DFT results

formula & system & functional & remark & result \\
\hline
amorphous In-Ga-Zn oxide (In:Ga:Zn = 3:2:1) & O atom (bonded to 1 In, 1 Ga and 1 Zn at 1.82 to 2.14 Å) (the lower in coupling of 2 such), defect-free, quenched sample 6 & r2SCAN with semicore states & such values missed their lab check; a learned potential made the glass & ¹⁷O quadrupolar coupling constant C_Q 4.57 MHz \\
non-crystalline In–Ga–Zn oxide with [In]:[Ga]:[Zn] = 1:4:1 & O atom (bonded to 3 Ga; 3.48 Å from the defect) at interstitial H (charge -1; as a hydroxyl; nearest metals Ga at 2.4 Å, Ga at 2.5 Å, In at 2.5 Å, Ga at 3.3 Å and Ga at 3.5 Å) & HSE06 on r2SCAN geometries & such values missed their lab check; a learned potential made the glass; the structure isn't a minimum in HSE06; metals trap two of the electrons, and in HSE06 such forms are almost never as stable as charge +1; includes a lasting rearrangement of the glass & ¹⁷O quadrupolar coupling constant C_Q 6.60 MHz \\
non-crystalline In–Ga–Zn oxide with [In]:[Ga]:[Zn] = 2:3:1 & O atom (bonded to 1 In, 1 Ga and 1 Zn; 3.76 Å from the defect) at an O vacancy holding one H (charge +1; as H on metal; the missing O was bonded to 1 In, 2 Ga and 1 Zn; nearest metals Ga at 2.0 Å, Zn at 2.1 Å, In at 2.3 Å, Ga at 2.4 Å and Ga at 3.4 Å) & DFT (r2SCAN) & such values missed their lab check; a learned potential made the glass; includes a lasting rearrangement of the glass & ¹⁷O quadrupolar coupling constant C_Q 4.77 MHz; η$_Q$ 0.21 \\
a-In-Zn-O (cation ratio In:Zn = 1:1) & O atom (bonded to 3 In and 1 Zn; 3.41 Å from the defect) at an O vacancy with one H 2.2 Å away (charge -1; as H on metal; the missing O was bonded to 2 In and 1 Zn; the metals nearest to the vacant site are In at 1.6 Å, In at 1.8 Å, Zn at 2.3 Å, In at 3.2 Å and In at 3.3 Å) & HSE06 on r2SCAN geometries & such values missed their lab check; a learned potential made the glass; the structure isn't a minimum in HSE06; it may ionize in a larger cell; metals trap two of the electrons, and in HSE06 such forms are almost never as stable as charge +1; the sign means little, as η is near 1 & ¹⁷O quadrupolar coupling constant C_Q -1.32 MHz \\
amorphous In-Ga-Zn oxide (In:Ga:Zn = 5:1:6) & O atom (bonded to 3 In and 1 Zn; 3.88 Å from the defect) at interstitial H (charge +1; as a hydroxyl; nearest metals Zn at 2.4 Å, In at 2.5 Å, In at 2.6 Å, In at 2.7 Å and In at 3.0 Å) & LAK on r2SCAN geometries & such values missed their lab check; a learned potential made the glass; the structure isn't a minimum in HSE06 & ¹⁷O quadrupolar coupling constant C_Q -1.98 MHz \\
amorphous Ga$_2$O$_3$ & O atom (bonded to 3 Ga; 2.65 Å from the defect) at an O vacancy (charge +2; the missing O was bonded to 3 Ga; nearest metals Ga at 1.8 Å, Ga at 2.1 Å, Ga at 2.4 Å, Ga at 2.8 Å and Ga at 3.3 Å) & LAK on r2SCAN geometries & such values missed their lab check; a learned potential made the glass; the structure isn't a minimum in HSE06; includes a lasting rearrangement of the glass & ¹⁷O quadrupolar coupling constant C_Q 4.54 MHz \\
a-In-Zn-O (cation ratio In:Zn = 2:1) & O atom (bonded to 3 In; 3.13 Å from the defect) at interstitial H (charge +1; as a hydroxyl; nearest metals Zn at 2.3 Å, In at 2.6 Å, In at 2.7 Å, In at 2.8 Å and In at 3.0 Å) & HSE06 on r2SCAN geometries & such values missed their lab check; a learned potential made the glass & ¹⁷O quadrupolar coupling constant C_Q 5.22 MHz \\
a-In-Ga-O (cation ratio In:Ga = 1:2) & O atom (bonded to 1 In and 2 Ga; 3.64 Å from the defect) at interstitial H (charge +1; as a hydroxyl; nearest metals Ga at 2.4 Å, In at 2.6 Å, Ga at 3.1 Å, Ga at 3.2 Å and In at 3.2 Å) & DFT (r2SCAN) & such values missed their lab check; a learned potential made the glass; includes a lasting rearrangement of the glass & ¹⁷O quadrupolar coupling constant C_Q 4.98 MHz; η$_Q$ 0.39 \\